DFT results

PBEsol on HSE06 geometries predicts that the model's 21 Si atoms bonded to four O in the amorphous SiO2 in a stack of SiO2 on the basal planes of 4H-SiC (remark: atoms' shifts narrowly missed their lab check; one small model of the interface; the frozen core made Si's shifts 12% too large in test molecules; includes this model's interface dipole) has a mean initial-state Si 2p binding-energy shift (relative to the mean line inside the 4H-SiC) of 0.85 eV, a lowest initial-state Si 2p binding-energy shift (relative to the mean line inside the 4H-SiC) of 0.38 eV and a highest initial-state Si 2p binding-energy shift (relative to the mean line inside the 4H-SiC) of 1.17 eV.

PBEsol on HSE06 geometries predicts that the model's 25 Si atoms bonded to four O in the amorphous SiO2 in a stack of structural model 2 of the SiO2 film on Si3N4 (remark: atoms' shifts narrowly missed their lab check; one small model of the interface; the frozen core made Si's shifts 12% too large in test molecules; includes this model's interface dipole) has a site-averaged Si 2p XPS binding energy shift from the mean peak position inside the amorphous Si3N4 (initial-state approximation) of 0.85 eV, a min. initial-state Si 2p CLS (vs. a-Si3N4 interior average) of 0.45 eV and a highest Si 2p core-level BE shift excluding final-state effects, referenced to the mean line inside the amorphous Si3N4 of 1.26 eV.

PBEsol on HSE06 geometries gives the model's 3 Si atoms bonded to three Si and one H in the Si in a stack of SiO2/Si(001) interface at a compressive biaxial strain of 1.5% (remark: atoms' shifts narrowly missed their lab check; one small model of the interface; the frozen core made Si's shifts 12% too large in test molecules) a mean initial-state Si 2p binding energy shift relative to the average in the Si interior of -0.27 eV, a lowest initial-state Si 2p BE shift with respect to the average line position in the Si interior of -0.42 eV and a maximum initial-state Si 2p core-level shift relative to the mean line inside the Si of -0.10 eV.